PBEsol ΔSCF on HSE06 geometries run on amorphous HfO₂/amorphous InGa₃Zn₂O₈ heterostructure, mean line of the regular In atoms inside the amorphous InGa3Zn2O8 in a stack (remark: one small model of the interface) finished: difference of the In 3d binding energy from that of gaseous InCl3 (the solid's counted from the valence band maximum of amorphous InGa3Zn2O8, and the gas's from the vacuum level) = -10.19 eV